DFT (r2SCAN) predicts that SrPdAgIn (R3m, no. 160) has an average net Bader charge per Sr atom of 1.40 e, an average net Bader charge per Pd atom of -0.94 e, an average net Bader charge per Ag atom of -0.58 e and an average net Bader charge per In atom of 0.12 e.
DFT (r2SCAN) gives Sc2Mg2Pd (I4/mmm) a dNN(Sc–Pd) of 2.83 angstrom and a nearest-neighbour Mg–Mg distance of 3.07 angstrom.
r2SCAN+rVV10 gives KYGeS4 (P21, no. 4) an energy spacing of the two uppermost valence bands of 0.06 eV.
DFT (r2SCAN) gives SrCa3Zn (Cm, no. 8) a bulk modulus B of 19 GPa.
r2SCAN+U gives Rb2TlMo3F12 (C2/m, no. 12) a magnitude of the Mo spin magnetic moment with spin-orbit coupling of 1.70 Bohr magnetons and a net spin moment with SOC of 3.00 μB per formula unit.
r2SCAN+U predicts that Ca3Mn2CmO8 (P4mm, no. 99) has a N(EF) of 0.056 per eV per atom.
DFT (r2SCAN) predicts that Sc6SbAs2P3 (C2/m, no. 12) has a bulk modulus B of 92 GPa.
DFT (r2SCAN) gives LaPtGe (I41md) an unscreened Drude plasma frequency ħω_p of 3.06 eV, an unscreened plasma energy (minimum over polarisation directions) of 2.67 eV, a lowest bulk plasmon energy of 12.86 eV, a plasmonic figure of merit −ε′/ε″ at 633 nm of 0.23, a fraction of incident sunlight absorbed by an opaque specimen of 49 % and a luminous transmittance of a 10 nm thick film of 45 %.